| compound | symmetry | method | result |
|---|---|---|---|
| ordered LuTlS₀.₅Se₁.₅ | No. 156 | r2SCAN | formation energy -1.59 eV/atom |
| PtTeS | P3m1 | rev-vdW-DF2 | volume 21.6 Å³/atom |